Computed values

| compound | space group | case | experiment | functional | remark | result |
|---|---|---|---|---|---|---|
| gas-phase reaction ScCp2(nPr) → ScCp2 + nPr | - | - | - | ωB97M(2)//PBE0-D3(BJ) | not checked against measurements | bond dissociation enthalpy at 298 K 264.4 kJ/mol |
| Mg and Hf co-doped wurtzite AlN (25% and 25% of cation sites, respectively) | - | 0 GPa, Al₂₄Mg₁₂Hf₁₂N₄₈ quasirandom supercell, single configuration, one polar domain | - | HSE06 | not checked against measurements | elastic constant C11 275 GPa; elastic constant C12 137 GPa; elastic constant C13 127 GPa; elastic constant C33 153 GPa; elastic constant C44 100 GPa |
| molybdenum disilicide (MoSi₂) | I4/mmm | vacancy-mediated Li diffusion, on the Si sublattice, in a pair with one Si vacancy | - | optB86b-vdW on r2SCAN geometries | the same calculation in r2SCAN missed its lab check; may not be converged with the cell's size | activation energy of diffusion at a fixed vacancy concentration 0.93 eV |
| CrB-type scandium monosilicide | - | unit cell chosen so that c < a < b | - | PBEsol + Boltzmann transport with electron-phonon scattering | the same calculation in r2SCAN missed its lab check | phonon-limited resistivity at 295 K (along a) 44.0 μΩ cm; phonon-limited resistivity at 295 K (along b) 28.1 μΩ cm; phonon-limited resistivity at 295 K (along c) 8.43 μΩ cm; phonon-limited resistivity at 295 K (from the conductivity's mean over directions) 17.0 μΩ cm; electron mean free path at 295 K, as ρλ over the phonon-limited resistivity 9.03 nm |
| dehydrated amorphous SiO₂ with 1.4 free OH groups per nm² and strained, exposed Si atoms | - | reaction SiCl4 → SiCl3* + Cl* (opening one of the surface's Si-O bonds), simulation cell cross-section 1.45 nm² | - | HSE06-D3(BJ)//r2SCAN+rVV10 | not checked against measurements; one patch of a glass that a learned potential made; the slab has a lower form | reaction energy (from the separated reactants to the adsorbed products) -1.46 eV |
| vacuum-separated HfO₂ (110) slab containing 10 cation layers and constructed from the monoclinic structure (space group P21/c) | - | clean surface | - | one-shot HSE06 on r2SCAN+rVV10 orbitals and geometries | not checked against measurements; the k-mesh can miss a band edge | electron affinity (from the bulk band edge, mean of both faces) 1.19 eV |
| Au substituted at the Ta position in non-crystalline TaN | - | avg. over sites | - | r2SCAN | not checked against measurements; a learned potential made the glass | substitution energy (against bulk Au and bulk Ta) 3.15 eV |
| indium phosphide (InP) | F-43m | P = 8 GPa, hydrostatic and constant | InP (zincblende, F-43m) at ambient pressure: a = 5.869 Å (table headed low temperature) | PBEsol | - | lattice constant a 5.693 Å |
| c-[C(C(CH)(CH₂))CCHC(CH₃)CHCH]* + O* → c-[C(C(CH)(CH₂))CCHC(CH₂)CHCH]* + OH* on Ru(10-15) | - | - | - | harmonic transition-state theory on RPBE//rev-vdW-DF2 | - | log10 of the forward rate constant in s⁻¹ (200 °C, per site at unit coverages) -4.1; log10 of the forward rate constant in s⁻¹ (300 °C, per site at unit coverages) -1.1; log10 of the forward rate constant in s⁻¹ (400 °C, per site at unit coverages) 1.0; log10 of the backward rate constant in s⁻¹ (300 °C, per site at unit coverages) -0.7 |
| aqueous half-reaction [Cu(C2H8N2)2(H2O)2]²⁺ + e⁻ ⇌ [Cu(C2H8N2)2]⁺ + 2 H2O | - | ligand, in any protonation state: ethylenediamine | - | ωB97M-V/C-PCM//B3LYP-D4 with no outer waters and a literature proton hydration energy | the same calculation in ωB97M-V/SMD missed its lab check | standard reduction potential vs SHE 0.02 V |
| the reaction Ni(dmap)2* + O* → Ni(CH3N(CH3)CH2C(CH3)O)(dmap)* + OH* on Ni(111) | - | dmap: 1-dimethylamino-2-propoxide | - | rev-vdW-DF2 | - | C-H distance in the transition state (breaking bond) 1.57 Å; H-O distance in the transition state (forming bond) 1.11 Å; magnitude of the transition state's imaginary frequency (rigid slab) 907 cm-1; net Bader charge on the adsorbate in the transition state -0.79 e; zero-point correction to the forward barrier -0.19 eV |
| amorphous phase of In-Ga-Zn-O with 2:2:1 cation stoichiometry | - | O atom (bonded to 1 In and 2 Ga at 1.86 to 2.20 Å), non-defective cell, melt-quench realization 2 | - | r2SCAN | such values missed their lab check; a learned potential made the glass; the sign means little, as η is near 1 | quadrupole coupling C_Q of ¹⁷O -2.38 MHz; field-gradient asymmetry η 0.97 |
| gaseous hexafluoroethane (C2F6) | - | F atom (bonded to C; one of 6 alike), free gas-phase molecule | - | HSE06 ΔSCF on r2SCAN+rVV10 geometries | - | core-level F 1s binding energy (from the vacuum level, calibrated to one measured line) 695.15 eV; core-level F 1s binding-energy shift (relative to F bonded to H in gaseous HF) 0.84 eV |
| monoclinic ZrO2 | P21/c | La on Zr's site, with the pure elements as reservoirs | - | HSE06 | a hybrid suits this metal reservoir poorly; not checked against measurements | formation energy with Fermi level in mid gap 2.15 eV; most stable charge with Fermi level in mid gap -1 e; formation energy with Fermi level at valence band top (charge +1) 2.86 eV; formation energy with Fermi level at valence band top (charge -1) 4.79 eV |
| CoCl₂ on the Al/Co-terminated (110) surface of CoAl | - | - | - | r2SCAN+rVV10//rev-vdW-DF2 | the same calculation in rev-vdW-DF2 missed its lab check; the energy of spin polarization is rev-vdW-DF2's; the slab's lower magnetic state isn't used | adsorption energy (negative if bound) -2.42 eV; formation energy (against Co(s), HCl(g) and H2(g)) -1.51 eV |
| gaseous ZnCl(dmae) | - | name: chloro(2-dimethylaminoethoxo)zinc | - | ωB97M-V//ωB97X-D3(BJ) | - | change in the cation's energy on relaxing from the neutral's geometry (the cation is rearranged) -0.91 eV |